| crystal | space group | system | functional | remark | work function [eV] | lab value |
|---|---|---|---|---|---|---|
| SrRh2Ga2 | P4/nmm | (100) surface, 8.7 Å film | optB88-vdW | - | 3.9 | - |
| (11-20)-oriented trigonal La<sub>3</sub>Bi<sub>2</sub>Te surface | P-3m1 | 4.6 Å thick film | DFT (PBEsol) | - | 3.1 | - |
| (001)-oriented orthorhombic HfTa<sub>5</sub>W<sub>6</sub> surface | Immm | 6.8 Å thick film | DFT-LDA | - | 4.8 | - |
| hcp Ca | P63/mmc | (0001) surface, 19.2 Å film | optB86b-vdW | - | 3.2 | Ca (Fm-3m): work function 2.8 eV (polycrystal) |
| (100)-oriented monoclinic Nb<sub>6</sub>Mo surface | C2/m | 15.3 Å thick film | r2SCAN meta-GGA | - | 3.9 | - |
| MgScZr<sub>2</sub> | - | (110)-cut slab, about 9 Å thick, with lithium in place of the outermost magnesium | DFT (PBEsol) | - | 3.5 | - |
| (110)-oriented orthorhombic CrAl surface | Imma | 6.1 Å thick film | TASK | doubtful | 4.2 | - |
| (110)-oriented tetragonal TiCo<sub>3</sub>Al<sub>2</sub> surface | P4/mmm | 4.1 Å thick film | r2SCAN meta-GGA | doubtful | 4.5 | - |